Calculated properties

* P-4m2 CdZnTe2(100) [zincblende (110)] on P63mc BeO(10-10): r2SCAN+rVV10 work of interfacial separation 0.501 J m-2, closest atomic contact across the interface 2.41 Å, interfacial dipole shift 0.293 eV
* cubic MgS (100)/cubic BaSnO3 (100) interface: r2SCAN+rVV10 work of interfacial separation 0.991 J m-2, closest atomic contact across the interface 2.06 Å, interfacial dipole shift -0.0957 eV
* Pnma PtSi(011) on I4/mmm K2HgO2(110): r2SCAN+rVV10 (remark: this method failed a lab check: work of separation) work of interfacial separation 2.16 J m-2
* rhombohedral BaTiO3 (11-20)/tetragonal SnO2 (100) interface: r2SCAN+rVV10 work of interfacial separation 1.50 J m-2, closest atomic contact across the interface 2.01 Å, interfacial dipole shift -1.79 eV
* hexagonal InGaO3 (11-20)/tetragonal Ba2CaWO6 (001) interface: r2SCAN+rVV10 work of interfacial separation 2.04 J m-2, closest atomic contact across the interface 1.90 Å, interfacial dipole shift 2.63 eV
* hexagonal MnAs (10-10)/fcc Cu (100) interface: r2SCAN+rVV10 work of interfacial separation 2.01 J m-2, closest atomic contact across the interface 2.29 Å, ΔΦ (film relative to the substrate) 0.297 eV
* orthorhombic KAuO2 (010)/cubic BaSnO3 (100) interface: r2SCAN+rVV10 work of interfacial separation 0.632 J m-2, closest atomic contact across the interface 2.81 Å, interfacial dipole shift -1.81 eV
* Pmn21 Ag3PSe4(010) on Fd-3m Ge(111): r2SCAN+rVV10 work of interfacial separation 0.995 J m-2, closest atomic contact across the interface 2.34 Å, interfacial dipole shift 0.404 eV
* fluorite CaF2 (110)/orthorhombic perovskite NaMgF3 (001) interface: r2SCAN+rVV10 work of interfacial separation 0.763 J m-2, closest atomic contact across the interface 2.26 Å, interfacial dipole shift -0.206 eV
* orthorhombic K2S3 (100)/hexagonal Na3P (10-11) interface: r2SCAN+rVV10 work of interfacial separation 0.556 J m-2, closest atomic contact across the interface 2.24 Å, interfacial dipole shift 1.39 eV
* β′-TaRu (101)/fcc Al (111) interface: r2SCAN+rVV10 work of interfacial separation 3.67 J m-2, closest atomic contact across the interface 2.43 Å, ΔΦ (film relative to the substrate) 0.557 eV
* bcc V (100)/trigonal CaMg2N2 (0001) interface: r2SCAN+rVV10 (remark: this method failed a lab check: work of separation) work of interfacial separation 1.92 J m-2